DFT results

1. Zn8S3Te5 (space group Pm), neutral missing zinc atom (v_Zn) (site 8 of 8), 32-site supercell: DFT-HSE06 (remark: doubtful: the moment doesn't fit the electron count, so bands are partly filled on this k-mesh) theoretical largest gap near E_F 1.245 eV, theoretical energy gap between occupied and unoccupied states 0.000 eV, total spin moment per cell 0.503 Bohr magnetons, max. atomic spin moment m_s 0.220 Bohr magnetons
2. Zr3Mo3N4 (space group R32), tungsten substituting for zirconium (W_Zr), 1 of 12 replaced: DFT-PBEsol electronic DOS in a window of about ±0.4 eV centered on the Fermi energy 0.540 states/eV per atom